First-principles data

## hydroxylated (101) face of α-cristobalite (SiO$_2$) bearing 4.9 Q³ silanols per nm², etch step (*O)3ZrF + H2O(g) → (*O)2ZrF(OH)···*OH (H2O adding across the Zr-O back bond; Zr in place of the reacting Si atom), 1.63 nm² surface cell
r2SCAN+rVV10 results
Zr-O distance at the transition state (a bond that the reaction forms): 2.12 Å
O-H distance at the transition state (a bond that the reaction forms): 1.15 Å
O-H distance at the transition state (a bond that the reaction breaks): 1.28 Å
lower bound on the transition state's imaginary frequency: 700 cm-1